{"formula": "Al3Ti6C2N", "sg": "P6322", "xc": "PET-OMat-S (machine-learned potential)", "volume [Å³/atom]": 13.7}
{"formula": "Mg4Cd2S5Se", "sg": "P3m1", "xc": "PET-MAD-S 1.6 (machine-learned potential)", "volume [Å³/atom]": 24.1}
{"formula": "BaMgAg2Al", "sg": "C2", "xc": "PET-OMAD-S (machine-learned potential)", "volume [Å³/atom]": 24.2}
{"formula": "MoGaOF2", "sg": "P4/mmm", "xc": "SevenNet-l3i5 (machine-learned potential)", "volume [Å³/atom]": 15.7}
{"formula": "AlNi12Sb3", "sg": "P4/mmm", "xc": "r2SCAN meta-GGA", "volume [Å³/atom]": 12.2}
{"formula": "SnAuPd2", "sg": "P4/mmm", "xc": "HSE06 hybrid DFT", "volume [Å³/atom]": 16.9}
{"formula": "PdPt2IrSi4", "sg": "Pm", "case": "biaxially strained by +1% in the (010) plane", "xc": "DFT (PBEsol)", "volume [Å³/atom]": 14.7}
{"formula": "ordered Cs1.5Rb0.25K0.25HgP", "sg": "Cm", "xc": "DFT (PBEsol)", "volume [Å³/atom]": 46.0}
{"formula": "Ni2WVHf2Si6", "sg": "Cm", "xc": "SevenNet-0 (machine-learned potential)", "remark": "doubtful: it relaxed to a cell whose proportions differ from the given one's by over 8%", "volume [Å³/atom]": 14.8}
{"formula": "ordered LaCo2In0.5Ga1.5", "sg": "P-4m2", "case": "uniaxial strain ε = -0.5% along [001]", "xc": "DFT (PBEsol)", "volume [Å³/atom]": 17.3}
{"formula": "WV2CrN4", "sg": "P3m1", "case": "P3m1 ordering, 9% unlike pairs", "xc": "DFT (PBEsol)", "volume [Å³/atom]": 8.7}
{"formula": "Pb3HgSe2Te2", "sg": "Cmmm", "case": "biaxially strained by +2.4% in the (010) plane", "xc": "DFT (PBEsol)", "volume [Å³/atom]": 30.7}
{"formula": "Al5Rh2Ti", "sg": "Cm", "xc": "r2SCAN meta-GGA", "volume [Å³/atom]": 14.8}
{"formula": "WSc2", "sg": "I4/mmm", "xc": "r2SCAN meta-GGA", "volume [Å³/atom]": 21.2}
{"formula": "LaSH", "sg": "P-6m2", "xc": "r2SCAN meta-GGA", "volume [Å³/atom]": 18.3}
{"formula": "Bi2CaCu2Na2", "sg": "R-3m", "xc": "HSE06 hybrid DFT", "volume [Å³/atom]": 25.1}